First-principles data

Formula, Symmetry, System, Functional, Remark, Result
c-elemental silicon, -, "Zr(i) center, ground-state configuration in each charge state", DD-r²SCAN, the spin is unsure, "lowest eigenvalue of the elastic dipole tensor in charge state +2, with the Fermi level at the VBM (positive for lattice expansion) 10.8 eV; median eigenvalue of Pij for q = +2 and EF = Ev (positive = lattice expansion) 10.8 eV; highest principal component of the elastic dipole tensor, P_max (charge state +2, Fermi level at the valence band maximum, positive for expansion of the host) 12.3 eV"
dissociative electron capture by gaseous SnFBr2 to give SnFBr + Br⁻, -, -, B2GP-PLYP-D3(BJ)//ωB97X-D3(BJ), not checked against measurements, thermodynamic energy threshold E_thr at 0 K -2.00 eV
formation of cyclo[CH2CH2CH2CH2CH2CH2CHCH]* and H* from cyclo[CH2CH2CH2CH2CH2CH2CH2CH]* on the Ir(211) facet, -, -, RPBE//rev-vdW-DF2, not checked against measurements, reaction energy at infinite separation of the adsorbed species -1.03 eV
single-layer MoS2, -, "one impact of a neutral 25 eV H atom, target at 0 K, bombarded at normal incidence, line of incidence 1.44 and 1.89 Å from two S atoms in the top surface plane, depth zero at the highest host atom, negative on the vacuum side", r²SCAN molecular dynamics, "one trajectory, not a mean", potential energy gained by the system at time 0.1 fs -0.05 eV; potential energy gained by the system at time 1 fs -0.08 eV; potential energy gained by the system at time 1.9 fs -0.15 eV; potential energy gained by the system at time 2.9 fs -0.22 eV; potential energy gained by the system at time 3.8 fs 0.28 eV; potential energy gained by the system at time 4.7 fs 0.52 eV
clean (110) surface of tungsten, -, "reaction HfCp(NMe2)3 → C11H22HfN3* + H* (by C-H scission; HfCp(NMe2)3 = (cyclopentadienyl)tris(dimethylamido)hafnium) at a full inhibitor layer of butylphosphonic acid (bound by BuPO3H2 → PC4H10O3* + ½ H2; 5.4 per nm²), 1.48 nm² periodic slab, gas held at 10 Pa", transition-state theory on r²SCAN+rVV10, "not checked against measurements; a surface atom is drawn up, over an unknown barrier; from a constrained structure, not a true saddle; with estimated vibrations", "base-10 logarithm of the Arrhenius A factor for reaction from the adsorbed precursor state in s⁻¹ at 250 °C 8.2; common logarithm of the forward reaction rate coefficient (per second, from the adsorbed state) at 250 °C -88.0"
dissociative electron attachment to gas-phase CFBr2 yielding CFBr⁻ + Br, -, -, r²SCAN-D4//ωB97X-D3(BJ), not checked against measurements, thermodynamic energy threshold E_thr at 0 K 0.70 eV
WC (tungsten monocarbide), "P-6m2, #187", "chlorine atoms randomly occupying carbon lattice sites, 11.8 defects per 100 lattice sites, i.e. 24% of the C sublattice", DFT (PBEsol), -, typical Cl–Cl nearest-neighbor distance 2.92 Å; typical dNN(Cl→C) 2.92 Å; typical dNN(Cl→W) 2.33 Å; typical C–C nearest-neighbor distance 2.88 Å; typical dNN(C→W) 2.16 Å; typical W–W nearest-neighbor distance 2.77 Å
solid In(iPr-guan)3, -, "molecular solid, space group: P-1, formula units per primitive cell: 2", r²SCAN-D4//rev-vdW-DF2, the same calculation in rev-vdW-DF2 missed its lab check on differences between like compounds, static sublimation energy without vibrational contributions 133.3 kJ/mol; molar enthalpy of sublimation at T = 298 K 129.6 kJ/mol; van der Waals (D4) contribution to the static-lattice sublimation energy 100.1 kJ/mol
free pair of neutral nitrogen and lanthanum atoms, -, "spin treatment: unrestricted, state: lowest found", scalar-relativistic ωB97M-V, unlike r2SCAN's, number of excess majority-spin electrons at a distance of 0.5 Å 0.00; number of excess majority-spin electrons at a distance of 0.8 Å 0.00
Al2O3 in non-crystalline form, -, "reaction Al-O + H2S → Al-SH + H-O of one molecule with one Al-O bond, one typical bond, r = 1.82 Å, θ(Al–O–Al) = 118°/132° to it, nearest neighbors of attacked Al: 5 O, of leaving O: 3 Al", rev-vdW-DF2 on r²SCAN+rVV10 geometries, "barely checked against measurements; a learned potential made the glass; other bonds change too; probably about 0.2 eV too low, to judge by coupled cluster on molecules; the search is unsure in glasses with a metal; the attacked bond doesn't fully break; includes a lasting rearrangement of the glass", energy of the transition state with respect to the separated reactants (free molecule and glass) 4.46 eV
Mo monomer on Cu(100) with a quarter of the first-layer atoms replaced by Ag, -, -, transition-state theory on PBEsol with r²SCAN+rVV10's prefactor, "not checked against measurements; the adatom is metastable, as it's lower once it enters or rearranges the surface; the added element's arrangement is assumed; the prefactor is assumed, and may be tenfold off", "atomic exchange rate per path, adatom with surface atom, at 25 °C 120000 s⁻¹; atomic exchange rate per path, adatom with surface atom, at 100 °C 3.8e+06 s⁻¹; atomic exchange rate per path, adatom with surface atom, at 250 °C 1.9e+08 s⁻¹; atomic exchange rate per path, adatom with surface atom, at 400 °C 1.7e+09 s⁻¹"
YAG (yttrium aluminum garnet), -, Ga(Y) center, hybrid DFT (HSE06), the host's gap may be too narrow, ε(+/0) − Ev 0.81 eV; Ec − ε(+/0) 5.48 eV; ε(0/2−) − Ev 4.99 eV; Ec − ε(0/2−) 1.30 eV
RuAl, Pm-3m, "Ru vacancy at the antiphase boundary on (112), with a shift of 1/2[11-1], after sliding sideways from the ideal structure", DFT (r2SCAN), -, relaxation volume far from the fault -1.7 Å³
a 2-atom Ir cluster on bare TiN(100), -, "lowest form found, unreacted with the surface", RPBE, the same calculation in r2SCAN+rVV10 missed its lab check, "cluster binding energy per atom vs. separated adatoms on the surface (positive = bound) 0.42 eV; E_(N−1) + E1 − EN (adsorbed clusters and isolated adatom) 0.83 eV; E_f/atom, referenced to the bulk metal 2.21 eV; binding energy per atom relative to free atoms (positive = bound) 4.32 eV"
amorphous 2:1:1 indium-gallium-zinc oxide, -, "H atom (neighbours In at 1.97 Å (which has 5 O), In at 2.11 Å (5 O), Zn at 2.16 Å (4 O); nearest O at 2.61 and 2.65 Å) at an O vacancy holding one H (charge +1; as H on metal; the missing O was bonded to 2 In, 1 Ga and 1 Zn; nearest metals In at 2.1 Å, Zn at 2.2 Å, In at 2.2 Å, Ga at 2.5 Å and Zn at 3.0 Å)", LAK on r²SCAN geometries, "such values missed their lab check, which had only other elements; a learned potential made the glass", ²H C_Q 0.024 MHz; EFG asymmetry parameter η 0.71
InGaZnO4 in a low-density amorphous state at 5.24 g/cm³, -, "O atom (bonded to 2 In and 1 Ga; 2.87 Å from the defect) at an O vacancy holding two H (charge 0; as two H on metals; the missing O was bonded to 2 In and 2 Zn; nearest metals Zn at 2.1 Å, In at 2.2 Å, Zn at 2.6 Å, In at 3.2 Å and Ga at 3.4 Å)", HSE06 on r²SCAN geometries, such values missed their lab check; a learned potential made the glass; includes a lasting rearrangement of the glass, ¹⁷O quadrupolar coupling constant C_Q 5.97 MHz
gaseous Ti(NMe2)3, -, name: tris(dimethylamido)titanium, B2GP-PLYP-D3(BJ)//ωB97X-D3(BJ), not checked against measurements; a ground state's spin is unsure, EA (adiabatic) -0.04 eV; vertical detachment energy of the anion 0.47 eV
MeNH2 adsorbed on α-cristobalite SiO2(101) with 4.9 single silanols per nm², -, "molecular adsorption, coverage 0.61 nm⁻²", CCSD(T)-corrected RPA+rSE//r²SCAN+rVV10, this method missed its lab check, "E_slab+ads − E_slab − E_ads,free -0.79 eV"
wurtzite GaN, P63mc, "Ga on N's site, net spin 0 μB at charge +4 and 1 μB at charge +3", hybrid DFT (HSE06), "one charge is never the lowest (negative U); from an extrapolated curve; such barriers missed their lab check, and real ones can be far lower", "classical barrier to electron trapping by the defect in charge state +4, from configuration-coordinate curves 0.91 eV"
"Ge(100)-(2×1), with one H on each dimer atom", -, "reaction Ge-H* + Hf(NMe2)4 → Ge-NMe2* + HfH(NMe2)3 (ligand's swap with surface hydrogen), 1.28 nm² cell", r²SCAN+rVV10, -, "ZPE contribution to the surface reaction barrier Ea, referenced to the adsorbed reactant 0.00 eV; zero-point energy correction to the transition-state energy relative to the separated reactants 0.01 eV; ZPE contribution to the adsorption energy of the precursor state before reaction 0.01 eV; zero-point vibrational energy (ZPVE) correction to the reaction energy between separated reactants and separated products -0.01 eV"
pseudomorphic Ir overlayer on Mo(100), -, -, r²SCAN+rVV10, this method missed its lab check on wetting; the slab's magnetism may be an artefact, "formation energy per atom of monolayer 1 relative to the unstrained bulk metal (negative = wetting) -0.53 eV; incremental formation energy per atom of layer 2 vs. unstrained bulk metal 0.85 eV; incremental formation energy per atom of layer 3 vs. unstrained bulk metal 0.60 eV; difference in surface energy between the 1 ML-covered and clean substrate, film atoms referenced to the bulk metal -0.86 J m⁻²; monolayer binding energy per adatom, relative to atoms in vacuum, for the first ML (> 0 if bound) 8.11 eV; energy cost per atom of placing the first monolayer in the second layer, with the substrate's top layer above it 0.84 eV"
LaIrSi, "P213, #198", after r2SCAN structural relaxation, HSE06 + Boltzmann transport with a constant mean free path, the same calculation in r2SCAN missed its lab check, "ordinary RH (295 K, B → 0) 9.15 ×10⁻¹⁰ m³/C"
B3 aluminium phosphide, -, "Sn(Al) center, under the most favourable growth conditions for the dopant, Δμ_Sn = 0 eV and Δμ_Al = -1.39 eV relative to the elemental phases", r²SCAN with HSE06 band edges, not checked against measurements, defect formation energy at the valence band maximum (q = +1) -1.20 eV; defect formation energy at the valence band maximum (q = -1) 3.82 eV; defect formation enthalpy with the Fermi energy at midgap -0.06 eV
amorphous In-Ga oxide (In:Ga = 1:1), -, "Ga atom (bonded to 4 O at 1.83 to 1.90 Å) (the lower in coupling of 2 such), defect-free, quenched sample 3", r²SCAN with semicore states, "such values missed their lab check; a learned potential made the glass; the sign means little, as η is near 1", ⁷¹Ga QCC (C_Q) -16.1 MHz